Co_6 cluster on the bare buckled-dimer Si(100) surface in its p(2×2) cell, most stable 3D or vertical isomer
functional: r2SCAN+rVV10
remark: an atom lies within the surface; its magnetic state differs between methods
total Hirshfeld spin moment of the cluster: 4.7 μ_B
adhesion energy of the cluster to the support, without cluster relaxation energy (positive = attractive): 17.52 eV

a free-standing (100) film of 6 cation layers cut from antipolar orthorhombic (Pbca) Hf0.5Zr0.5O2, indexed on a 10.0 × 5.2 × 5.1 Å cell, Hf and Zr in alternate planes, with 2 × (O replaced by NH) on each face per 27 Å² cell
functional: HSE06 on r2SCAN+rVV10 geometries
remark: not checked against measurements; the bare film is only metastable; sensitive to the arrangement of H
ionisation energy change ΔIE from the bare film (bulk band-edge reference, two-face average): -1.61 eV

wurtzite AlN (space group P63mc), Ge on Al's site next to Mg on Al's site, charge -1, spin 1/2, about C1 symmetry, nucleus: N with 3 Al at 1.87 to 1.89 Å and 1 Ge at 1.99 Å, 1.99 Å from the atom with the most spin
functional: PBEsol on HSE06 geometries
remark: this charge is never the stable one
isotropic hyperfine parameter A_iso of ¹⁴N: 72.1 MHz
¹⁴N anisotropic hyperfine constant b (A∥ = a + 2b): 5.40 MHz
¹⁴N nuclear quadrupole coupling constant: 1.53 MHz
Voronoi spin population of the atom: 0.131 electrons

Ir (space group Fm-3m), decohesion at a (111) layer of lithium atoms substituting for iridium, 1 Li per 4 primitive in-plane unit cells (planar density 3.91 × 10¹⁴ cm⁻²), electrically neutral cell, fracture plane between layers initially 2.22 Å apart
functional: RPBE on rescaled r2SCAN geometries
remark: the same calculation in r2SCAN missed its lab check
change in relaxed ideal work of fracture per Li atom (energy at the new surface minus that in the bulk, negative if embrittling): 0.02 eV
change in relaxed work of separation ΔW_sep/W_sep,0 relative to the pure crystal: 0.3 %

a shorted capacitor of polar (Pca21) Hf0.5Zr0.5O2 (001) between Ta-ended TaN(111) electrodes, 8 cation planes thick, ordered alloy, rock-salt TaN strained to fit the film, abrupt single-domain model, polarization counted from cubic fluorite, with 1/2 N added for each outermost cation at its top interface, at the top electrode
functional: TASK on r2SCAN+rVV10 geometries
remark: the same calculation in r2SCAN+rVV10 missed its lab check; an electrode reconstructed; includes any change in the interface's bonding
switching-induced shift of the electron injection barrier (P away from minus toward the electrode): 0.01 eV

HfN (space group Fm-3m), isolated 1.69 nm thick (111) slab, 13 atomic layers, Hf-terminated on both sides, T = 300 K, transport along [1-21]
functional: PBEsol on rescaled r2SCAN geometries
remark: not checked against measurements; functionals differ widely on its moments
Sharvin conductance per unit width with EF shifted by -0.2 eV: 16.0 G₀/nm
Sharvin conductance per unit width with EF shifted by -0.1 eV: 17.2 G₀/nm
Sharvin conductance per unit width with EF shifted by +0.1 eV: 18.6 G₀/nm
Sharvin conductance per unit width with EF shifted by +0.2 eV: 16.5 G₀/nm

gaseous SnCl3(OCH2CF3), name: trichloro(2,2,2-trifluoroethoxo)tin
functional: binary-encounter-Bethe (BEB) theory on G0W0 levels//ωB97X-D3(BJ)
remark: not checked against measurements
energy of the electron-impact ionisation cross-section maximum: 83 eV

sphalerite ZnSe, P substituting for Se (P_Se), N↑ − N↓ equivalent to 0 μB at q = +1 and 1 μB at q = 0
functional: HSE06 hybrid DFT
remark: one vibration describes it poorly; from an extrapolated curve; such barriers missed their lab check, and real ones can be far lower
classical thermal barrier for hole capture from the 1D configuration-coordinate model, starting charge state 0: 0.41 eV

protolysis of Ti(CH3CH(CH3)O)4 by N2H4 in the gas phase, giving Ti(CH3CH(CH3)O)3(NH2NH) and CH3CH(CH3)OH
functional: PW6B95-D3(BJ)//ωB97X-D3(BJ)
remark: the same calculation in ωB97M-V missed its lab check on transition metals' reaction enthalpies
ΔH_rxn at 298 K: 45.0 kJ/mol

clean GaP(110), reaction H2Se(g) → SeH* + H* (dissociative adsorption; SeH goes to the Ga atom and H to the P atom) at two bonded surface atoms (bare Ga and bare P), 1.25 nm² cell
functional: RPBE//r2SCAN+rVV10
remark: not checked against measurements
reactant adsorption energy (negative if bound): -0.33 eV
E_rxn of the product vs. separated reactants: -0.77 eV

diffusion of the interstitial H along the coincidence interface of Si-terminated CoSi2(111) with β-Si3N4(0001), matched at 4:1 surface cells, rotated by 0°, Si3N4 strained by -1.2% and -1.2%
functional: DFT (PBEsol)
remark: the same calculation in r2SCAN missed its lab check; an idealized interface; depends on the coverage, as the cell is narrow
[-101] migration barrier: 1.36 eV
[1-21] migration barrier: 1.36 eV
minimum migration barrier over directions, relative to the bulk value: 1.06 eV
migration barrier in the easiest direction minus the bulk's, plus the segregation energy: -0.35 eV

Si30B8O72 glass (a borosilicate with cation ratio B:Si = 4:15), reaction B-O + H2 → B-H + H-O of one molecule with one B-O bond, at one 1.37 Å bond of the attacked BO3 unit, selected for low transition-state energy, the leaving O bridging 1 B and 1 Si at an angle of 125°
functional: transition-state theory on r2SCAN+rVV10
remark: not checked against measurements; the glass is a bond-switching model; may be several orders of magnitude too high; the attacked bond doesn't fully break; no tunnelling or back reaction
log10 of the rate constant in s⁻¹ from the pre-reaction complex at 25 °C: -22.3
decadic logarithm of the rate in s⁻¹, normalised per bond, with the dissolved molecules in equilibrium with 1 bar of gas at 25 °C: -25.8

reaction 1/2 ZrSi2(s) + SiH2Cl2(g) → 2 Si(s) + 1/2 ZrCl4(g) + H2(g)
functional: r2SCAN+rVV10//rev-vdW-DF2
remark: this method missed its lab check, putting depositions too far uphill
E_elec(products) − E_elec(reactants): -0.39 eV
reaction free energy at 200 °C with each gas at 1 bar: -0.64 eV
reaction free energy at 300 °C with each gas at 1 bar: -0.68 eV
reaction free energy at 400 °C with each gas at 1 bar: -0.73 eV

gaseous CoBr(CO), name: bromo(carbonyl)cobalt
functional: G0W0@ωB97X-D3(BJ)//ωB97X-D3(BJ)
remark: not checked against measurements
electron binding energy of occupied level 1, numbered downward from the highest with degenerate levels taken together: 9.1 eV
electron binding energy of occupied level 2, numbered downward from the highest with degenerate levels taken together: 9.6 eV
electron binding energy of occupied level 3, numbered downward from the highest with degenerate levels taken together: 9.6 eV
electron binding energy of occupied level 4, numbered downward from the highest with degenerate levels taken together: 10.3 eV
electron binding energy of occupied level 5, numbered downward from the highest with degenerate levels taken together: 10.5 eV
electron binding energy of occupied level 6, numbered downward from the highest with degenerate levels taken together: 11.0 eV

hydroxylated wurtzite ZnO(0001), with 5.6 bridging OH per nm², C atom (in C4H10In; bonded to 2 H, C and In; one of 2 alike) of the adsorbed product of the step O-H* + InEt3 → O-InEt2* + C2H6, coverage 0.92 per nm²
functional: r2SCAN ΔSCF on r2SCAN+rVV10 geometries
remark: not checked against measurements; the slab has an unscreened polarization field; the product may have lower forms
core-level C 1s binding-energy shift (relative to C bonded to 2 H, C and In in gaseous InEt3): -2.02 eV
initial-state part of the C 1s shift (relative to C bonded to 2 H, C and In in gaseous InEt3): -1.03 eV
final-state (screening) part of the C 1s shift (relative to C bonded to 2 H, C and In in gaseous InEt3): -0.99 eV

amorphous oxide with a metal composition of In:Ga:Zn = 3:1:2, In atom (bonded to 5 O; 2.84 Å from the defect) at an O vacancy with one H 4.0 Å away (charge -1; as H on metal; the missing O was bonded to 2 In and 2 Zn; the metals nearest to the vacant site are In at 1.3 Å, In at 1.7 Å, In at 2.8 Å, Zn at 3.8 Å and Ga at 3.8 Å)
functional: r2SCAN meta-GGA
remark: not checked against measurements; a learned potential made the glass; metals trap two of the electrons, and in HSE06 such forms are almost never as stable as charge +1; without the cell's charged background, about 0.2 eV higher per unit of positive charge; with the core hole its sign may differ
initial-state chemical shift of the In 1s binding energy from its mean in the defect-free film: 0.01 eV
initial-state In 1s core-level binding energy shift relative to the same atom in the defect-free structure: 0.03 eV

interstitial H in the near-interface region of the Al2O3/Al0.25Ga0.75N(0001) system, 5.1 Å from interface 1 into the amorphous Al2O3, Ga-polar (0001) Al0.25Ga0.75N/Al2O3, 1 O neighbours in charge state +1, 2 Al in charge state -1, Fermi level at the valence-band maximum of Al0.25Ga0.75N, referenced to H2 molecules
functional: HISS
remark: one site in one model; not checked against measurements
formation energy of the defect with charge q = +1: -3.24 eV

amorphous Ga-Zn oxide (Ga:Zn = 1:1), Zn atom (bonded to 4 O; 3.70 Å from the defect) at an O vacancy with one H 2.8 Å away (charge -1; as H on metal; the missing O was bonded to 2 Ga and 1 Zn; the metals nearest to the vacant site are Ga at 1.5 Å, Zn at 1.9 Å, Ga at 2.1 Å, Zn at 3.3 Å and Ga at 3.4 Å)
functional: r2SCAN meta-GGA
remark: not checked against measurements; a learned potential made the glass; metals trap two of the electrons; without the cell's charged background, about 0.2 eV higher per unit of positive charge; with the core hole its sign may differ
initial-state chemical shift of the Zn 1s binding energy from its mean in the defect-free film: 0.01 eV
initial-state Zn 1s core-level binding energy shift relative to the same atom in the defect-free structure: -0.12 eV

H2F3⁻-induced Si–O scission of Si(NH2)3-OSiH3 (SiON cluster model) in water, associative attack at 1 molar etchant, with 3 more water molecules included explicitly
functional: r2SCAN-D4/SMD//B3LYP-D4
remark: this method missed its lab check
ΔG(separated reactants → adduct IM3) at 25 °C: -57.0 kJ/mol
ΔG(TS4) vs. separated reactants (Si-O breaks, H transfer, 25 °C): -13.4 kJ/mol
relative Gibbs energy of the post-reaction complex (25 °C, separated reactants as zero): -55.7 kJ/mol

Pbcn ZrO2 (010) slab in vacuum (6 cation layers), clean slab, indexed to a 5.0 × 5.6 × 5.2 Å bulk cell
functional: one-shot HSE06 on r2SCAN+rVV10 orbitals and geometries
remark: not checked against measurements; the Pbcn crystal isn't quite a minimum; it may have no barrier to the lower form; only metastable; the k-mesh can miss a band edge
mean IE of the two faces: 5.32 eV
depth of the conduction band minimum below the vacuum level, averaged over both faces: 1.21 eV
calculated energy gap (counting any surface states): 4.10 eV

Gd-doped tetragonal (P42/nmc) Hf0.25Zr0.75O2 with Gd on 6.25% of cation sites and compensating vacancies on 1.56% of O sites, stress-free, Zr23Hf7Gd2O63 SQS supercell, one configuration
functional: r2SCAN meta-GGA
remark: the same calculation in r2SCAN+rVV10 missed its lab check
direction-averaged clamped-strain static permittivity: 42.6
minimum principal value of the static relative permittivity tensor at fixed strain: 21.1
median principal value of the static relative permittivity tensor, constant strain: 48.0
highest principal static relative permittivity at constant strain: 58.6

reaction Pt(CH3)3(Cp)* → Pt(CH3)2(Cp)* + CH3* on Pt(111)
functional: harmonic transition-state theory on RPBE//rev-vdW-DF2
remark: the reactant is unbound in this method, so this means little
200 °C forward rate constant, log10(k/s⁻¹): -0.2
300 °C forward rate constant, log10(k/s⁻¹): 2.5
400 °C forward rate constant, log10(k/s⁻¹): 4.4

F at an interstitial site in amorphous In-Ga oxide (In:Ga = 1:1 at. ratio)
functional: DD-PBE0
remark: a learned potential made the glass; not checked against measurements; a lower hop is often missed; one hop doesn't show how mobile it is
standard deviation across sites of the lowest single-hop activation energy of F, charge -1: 0.28 eV

anatase TiO2, Mg substituting for Ti (Mg_Ti), N↑ − N↓ equivalent to 1 μB at q = -1 and 0 μB at q = -2
functional: HSE06 + one-dimensional multiphonon theory
remark: one charge is never the lowest (negative U); other routes probably dominate; such values missed their lab check badly, and real capture can be far faster
direct non-radiative multiphonon capture cross-section for electrons at room temperature, defect initially in charge state -1: 1.8e-21 cm²
direct non-radiative multiphonon capture cross-section for electrons at 150 K, defect initially in charge state -1: 4.1e-22 cm²
direct non-radiative multiphonon capture cross-section for electrons at 450 K, defect initially in charge state -1: 5.7e-21 cm²
Cn (300 K, direct multiphonon capture, defect charge q = -1 before capture): 2.2e-14 cm³/s
Ea of the electron capture cross section around 300 K, defect initially in charge state -1: 0.07 eV